{"formula": "amorphous InGaZnO4 surface with OH at an areal density of 6.9 nm⁻²", "case": "Ru atom (in a molecule with no bond to the surface; bonded to 10 C) of intact adsorbed RuCp2, surface coverage 0.86 nm⁻²", "xc": "PBEsol ΔSCF on r2SCAN+rVV10 geometries", "remark": "its lab check passed, but had no case like this; one small patch, and a learned potential made the glass; the surface is metastable, as it has a lower form; its calibration, in a metal, may not carry over; less sure for a transition metal in a compound", "Ru 3d5/2 core ionization energy (relative to the vacuum level of the surface with no adsorbate, calibrated using one experimental peak) [eV]": 285.23}
{"formula": "substitutional F on the O site in amorphous Ga-Zn-O (Ga:Zn = 5:1)", "case": "O site, pre-defect bonds 1.81/1.92 Å to Ga and 2.02 Å to Zn, E_F = E_C, vs. ½F2 and ½O2", "xc": "HISS", "remark": "a learned potential made the glass; not checked against measurements; one site in one model; the ion has left its site, so it's more like an interstitial near a neutral vacancy", "E_form, charge state -1 [eV]": 0.30}
{"formula": "amorphous In-Ga oxide (In:Ga = 2:1)", "case": "In atom (bonded to 6 O; 2.86 Å from the defect) at interstitial H (charge -1; as a hydroxyl; nearest metals Ga at 2.4 Å, In at 2.5 Å, In at 2.6 Å, In at 2.6 Å and In at 2.9 Å)", "xc": "DFT-r2SCAN", "remark": "such values missed their lab check, which had only other elements; a learned potential made the glass; it may ionize in a larger cell; metals trap two of the electrons, and in HSE06 such forms are almost never as stable as charge +1", "C_Q (e²qQ/h) of ¹¹⁵In [MHz]": 197, "electric field gradient asymmetry parameter": 0.35}
{"formula": "amorphous In-Zn mixed oxide with a molar In-to-Zn ratio of 2:1", "case": "O atom (bonded to 3 In; 3.45 Å from the defect) at an O vacancy (charge +2; the missing O was bonded to 3 In; nearest metals In at 2.4 Å, In at 2.5 Å, Zn at 2.8 Å, In at 3.2 Å and In at 3.4 Å)", "xc": "LAK on r2SCAN geometries", "remark": "such values missed their lab check; a learned potential made the glass", "nuclear quadrupole coupling constant C_Q of ¹⁷O [MHz]": 4.45}
{"formula": "amorphous In-Ga mixed oxide with a molar In-to-Ga ratio of 1:5", "case": "O atom (bonded to 1 In and 2 Ga; 3.04 Å from the defect) at an O vacancy (charge +2; the missing O was bonded to 3 Ga; nearest metals Ga at 1.8 Å, Ga at 2.0 Å, Ga at 2.3 Å, Ga at 2.5 Å and Ga at 3.2 Å)", "xc": "LAK on r2SCAN geometries", "remark": "such values missed their lab check; a learned potential made the glass; includes a lasting rearrangement of the glass", "nuclear quadrupole coupling constant C_Q of ¹⁷O [MHz]": 3.34}
{"formula": "diamond cubic Si", "case": "In_Si–Co_i pair, charge 0, spin 1, about C3v symmetry, nucleus: Si with 4 Si at 2.35 to 2.36 Å, 4.52 Å from the atom with the most spin, mean of 3 alike", "xc": "r2SCAN on HSE06 geometries", "remark": "the isotropic part lacks core polarization", "isotropic ²⁹Si hyperfine parameter A_iso [MHz]": -4.43, "²⁹Si anisotropic hyperfine parameter b (with A∥ = a + 2b) [MHz]": -0.58}
{"formula": "hexagonal SiC", "sg": "#186", "case": "Si-site Sn at the C core of the vacancy-type Frank partial dislocation, 4H polytype, b = 1/4[0001], u = ⟨11-20⟩, stacking-fault plane (0001), lowest-energy core model found, linear defect density 1 per 12.3 Å", "xc": "dielectric-dependent r2SCAN hybrid on r2SCAN geometries", "remark": "the same calculation in r2SCAN missed its lab check in Si", "E_b to the dislocation (q = 0, E_b > 0 attractive) [eV]": 1.44}
{"formula": "the reaction Ir(CH2CHCHCH2)(Cp)* → Ir(CH2CHCHCH2)* + (Cp)* on Ir(211) precovered with 1.6 (Cp) per nm²", "case": "1.82 nm² cell", "xc": "harmonic transition-state theory on optB88-vdW//rev-vdW-DF2", "remark": "the same calculation in rev-vdW-DF2 missed its lab check on clean surfaces' barriers; the barrier may be too high, as the path starts above the reactants' lowest state; DFT didn't follow the whole path; may be too fast, as any rise to the separated fragments isn't counted", "base-10 logarithm of the forward reaction rate constant in s⁻¹ at 200 °C": -4.8, "base-10 logarithm of the forward reaction rate constant in s⁻¹ at 300 °C": -1.9, "base-10 logarithm of the forward reaction rate constant in s⁻¹ at 400 °C": 0.2, "log10(reaction probability per collision from the gas) at 300 °C, site blocking by the layer ignored": 0.0}
{"formula": "gaseous Ga(NH2)2", "case": "name: diamidogallium", "xc": "binary-encounter-Bethe (BEB) theory on G0W0 levels//ωB97X-D3(BJ)", "remark": "this method missed its lab check", "total electron-impact ionization cross section at the peak [Å²]": 9.05}
{"formula": "silylation channel of the gas-phase PtCl2(CO)2 + SiHCl3 reaction leading to Pt(SiCl3)Cl(CO)2 + HCl", "xc": "PW6B95-D3(BJ)//ωB97X-D3(BJ)", "remark": "not checked against measurements; a lower saddle may exist", "298 K enthalpy of the transition structure for elementary step 2 of 2 on the singlet PES relative to infinitely separated reactants [kJ/mol]": 102.1}
{"formula": "α-Al2O3", "sg": "#167", "case": "Cl_O–F_O pair, charge -1, spin 1/2, about C1 symmetry, nucleus: Al with 5 O at 1.83 to 2.14 Å, 2.48 Å from the atom with the most spin", "xc": "PBEsol on HSE06 geometries", "remark": "this charge is never the stable one", "²⁷Al quadrupolar coupling constant [MHz]": -11.9, "Voronoi spin population of the atom [electrons]": 0.143}
{"formula": "near-interfacial O_i defect in an a-HfO2/a-Al2O3 stack", "case": "z = 1.8 Å into a-HfO2 (z = 0 at interface 1), bonding neighbors: q = +2, 2 Al + 1 O, and q = -2, 4 Al", "xc": "DFT-r2SCAN", "remark": "one site in one model; the defect moves or rebonds away from this site; its depth differs with its charge; the same calculation in HSE06 missed its lab check", "effective Hubbard correlation energy U of the defect at charge +1 [eV]": -0.21}